We ran HSE06 hybrid DFT on YPo (Fm-3m) and found that its electronic density of states near the Fermi level (within about 0.4 eV) is 0.618 states/eV per atom.
When Ti₅MnIr₆ (P2/m) is calculated with DFT (PBEsol) (remark: not the ground state), the electronic density of states near the Fermi level (within about 0.4 eV) is 0.782 states/eV per atom, the electron spin polarization in an energy window around EF is -12.58 % and the maximum local spin moment is 3.238 μB.
We ran HISS on a neutral copper-on-gold antisite defect (11-fold site) in MnAu₅Cu (P4/mmm) (28-atom supercell) and found that its electronic density of states near the Fermi level (within about 0.4 eV) is 0.188 states/eV per atom, its electron spin polarization in an energy window around EF is -2.74 %, its M_tot per cell is 19.42 μB and its maximum local spin moment is 4.642 μB.
When Ti₃RhCo₅Ir₃ (P2/m) is calculated with HSE06 hybrid DFT, the electronic density of states near the Fermi level (within about 0.4 eV) is 0.525 states/eV per atom.
We ran optB88-vdW on Lu₄Se₃S (Pm3̄m) and found that its electronic density of states near the Fermi level (within about 0.4 eV) is 0.474 states/eV per atom.
We ran HSE06 hybrid DFT on calcium-site tantalum in SrCaGaSi (Amm2) (substitution level 1/7) and found that its electronic density of states near the Fermi level (within about 0.4 eV) is 0.337 states/eV per atom.
When a neutral copper-site vacancy in AgCu₂I₄ (P4̄2m) (28-atom supercell) is calculated with GFN1-xTB (tight binding), the electronic density of states near the Fermi level (within about 0.4 eV) is 1.543 states/eV per atom.
We ran LDA+SOC on a neutral scandium-on-aluminum antisite defect in YSc₂Al (P4/mmm) (32-atom supercell) and found that its electronic density of states near the Fermi level (within about 0.4 eV) is 1.221 states/eV per atom.
When neutral interstitial hydrogen in AgAl₇ (R3̄m) (32-atom supercell) is calculated with DFT-LDA, the electronic density of states near the Fermi level (within about 0.4 eV) is 0.339 states/eV per atom.
We ran r2SCAN+rVV10 on aluminum-site gallium in Ti₃Co₄Al (P4/mmm) (substitution level 1/4) and found that its electronic density of states near the Fermi level (within about 0.4 eV) is 0.397 states/eV per atom, its electron spin polarization in an energy window around EF is 82.03 %, its M_tot per cell is 11.79 μB and its maximum local spin moment is 1.187 μB.
We ran r2SCAN meta-GGA on a neutral niobium-on-scandium antisite defect (site 2 of 2) in Sc₃TaNb₂C₆ (C2/m) (36-atom supercell) and found that its electronic density of states near the Fermi level (within about 0.4 eV) is 0.172 states/eV per atom.
We ran r2SCAN meta-GGA on silicon-site bismuth (6-fold site) in ScIr₆Si₄ (P6̄m2) (substitution level 1/12) and found that its electronic density of states near the Fermi level (within about 0.4 eV) is 0.343 states/eV per atom.
We ran BLYP on yttrium-site lutetium in LaYOs₄ (F4̄3m) (substitution level 1/4) and found that its electronic density of states near the Fermi level (within about 0.4 eV) is 1.117 states/eV per atom.
We ran r2SCAN meta-GGA on Ta4NbW5 (P4/mmm) and found that its electronic density of states near the Fermi level (within about 0.4 eV) is 0.734 states/eV per atom.
We ran r2SCAN+SOC on a neutral palladium-site vacancy (site 3 of 3) in Sc₆Pd₅In (C2/m) (24-atom supercell) and found that its electronic density of states near the Fermi level (within about 0.4 eV) is 0.667 states/eV per atom.
When a neutral molybdenum-site vacancy in Ta₂Mo (I4/mmm) (27-atom supercell) is calculated with r2SCAN meta-GGA, the electronic density of states near the Fermi level (within about 0.4 eV) is 0.894 states/eV per atom.
When LaY2Cu2Al7 (C2/m) is calculated with DFT (PBEsol), the electronic density of states near the Fermi level (within about 0.4 eV) is 0.410 states/eV per atom.
We ran DFT (PBEsol) on a neutral palladium-on-gold antisite defect (site 2 of 3) in PdAu₃ (Pmm2) (32-atom supercell) and found that its electronic density of states near the Fermi level (within about 0.4 eV) is 0.411 states/eV per atom.
We ran HSE06 hybrid DFT on a neutral strontium-site vacancy in Sr₂LuWO₆ (C2/m) (30-atom supercell) and found that its electronic density of states near the Fermi level (within about 0.4 eV) is 0.219 states/eV per atom.
We ran DFT (PBEsol) on IrPt₇ (Fm3̄m) and found that its electronic density of states near the Fermi level (within about 0.4 eV) is 1.474 states/eV per atom.
When La₇In (Fm3̄m) is calculated with r2SCAN+SOC, the electronic density of states near the Fermi level (within about 0.4 eV) is 1.384 states/eV per atom.
When copper-site silver (site 2 of 2) in Cu₄NiSi₂S₇ (P1) (substitution level 1/8) is calculated with r2SCAN meta-GGA, the electronic density of states near the Fermi level (within about 0.4 eV) is 0.255 states/eV per atom, the electron spin polarization in an energy window around EF is -28.09 %, the M_tot per cell is 3.991 μB and the maximum local spin moment is 1.286 μB.
We ran HSE06 hybrid DFT on indium-site tin in Au₅InGe (P4/mmm) (substitution level 1/4) and found that its electronic density of states near the Fermi level (within about 0.4 eV) is 0.267 states/eV per atom.
When cobalt-site vanadium in L12 CoPt₃ (substitution level 1/8) is calculated with HSE12, the electronic density of states near the Fermi level (within about 0.4 eV) is 0.443 states/eV per atom, the electron spin polarization in an energy window around EF is -4.41 %, the M_tot per cell is 27.36 μB and the maximum local spin moment is 2.564 μB.